Sn2CdSeTe2 (space group #156), point defect As_Se, substituted fraction x = 1/4
functional: PET-MAD-S 1.6 (machine-learned potential)
substitutional energy: 1.02 eV

rutile-type IrO2(100) slab, thickness t = 9.1 Å
functional: PBE
work function: 6.36 eV

CoCuAl2(010) slab (space group #65), thickness t = 9.8 Å
functional: r2SCAN
remark: doubtful: it includes the strain energy of another functional's geometry
surface formation energy: 2.11 J m⁻²

Li4NaF5 (space group #139)
functional: PBEsol
calculated largest E_g near the Fermi energy: 7.824 eV
calculated highest occupied to lowest unoccupied eigenvalue gap: 7.824 eV

MnP-type IrSi (space group Pnma), (001) surface, 12.5 Å film
functional: PBEsol
mean distance to the closest neighbouring atom: 2.391 angstrom
height difference between the highest and lowest nuclei in the film: 11.35 angstrom
closest atom–atom distance: 2.375 angstrom

delta′-NbN (space group P63/mmc), S substituting for N, 1 in 18
functional: PBEsol
substitutional energy: 3.33 eV

In2SeS (space group #160), two-dimensional (2D) nanosheet, 1 layer thick
functional: PBE+D3(BJ)
remark: doubtful
electron affinity: 4.54 eV

InAlAsSb (space group #160), neutral point defect In_As, 28 atoms per supercell, pure elements as reference
functional: PET-OMat-S (machine-learned potential)
formation energy E_f: 2.14 eV